a free-standing (011) film of 12 cation layers cut from polar orthorhombic (Pca21) Hf0.5Zr0.5O2, polar axis c, Hf and Zr in alternate planes, bare by one-shot HSE06 on r2SCAN+rVV10 orbitals and geometries (remark: not checked against measurements) -> polymorph energy of the bulk from which the slab was cut, measured from the monoclinic (P21/c) bulk 66.1 meV per cation